Calculated properties

Calculations on PtLi₂O₃ (C2/m) with HSE yield a conduction-band effective mass of 1.22 m₀. Calculations on wolframite-type TaGaO₄ with GGA-PBEsol yield a conduction-band effective mass of 0.90 m₀. Calculations on InKIBr₂ (P1) with r²SCAN (remark: doubtful) yield a conduction-band effective mass of 0.41 m₀. Calculations on Ga2Te5 (I4/m) with mTASK yield a conduction-band effective mass of 0.23 m₀. Calculations on Sn₅Zn₂MgO₈ (Pmm2) with rVV10 (remark: doubtful) yield a conduction-band effective mass of 0.70 m₀. With SCAN+rVV10, we obtain for a sheet of TeSe2 (C2) (3 layers) a conduction-band effective mass of 0.44 m₀. With GLLB-SC, we obtain for an isolated sheet of ZrHfS₂Se₂ (Pm) (2 layers) (remark: doubtful) a conduction-band effective mass of 0.48 m₀. Calculations on Sb2H8IBr (P4mm) with vdW-DF3-opt2 (remark: doubtful) yield a conduction-band effective mass of 0.46 m₀.